DFT results

Compound, Space group, Method, Result
CuP2O6, C2/c, r²SCAN shifted to the HSE06 gap, energy at which direct absorption first reaches 1 per micrometre 4.06 eV; calculated onset energy in excess of the band gap Eg 0.19 eV; energy at which direct absorption first reaches 10 per micrometre 4.14 eV; direct optical absorption coefficient α at λ = 589 nm 0.00 per μm; ideal PCE at 0.5 μm absorber thickness (direct transitions only) 0.0 %
Au-Zn-Sn compound Au3Zn2Sn2, C2/m, r2SCAN meta-GGA, average QTAIM charge of Au -0.74 e; average QTAIM charge of Zn 0.57 e; average QTAIM charge of Sn 0.55 e
rubidium lanthanum protactinium sulfide (Rb2La2PaS6), C2/m, r²SCAN+rVV10, net spin moment 0.09 μB/atom
Fe3Ni, P4/mmm, r2SCAN meta-GGA, volume-normalized absorption cross section of a small nanosphere in water (400–700 nm) 15 μm²/μm³; volume-normalized absorption cross section of a small nanosphere in water (700–1350 nm) 5.5 μm²/μm³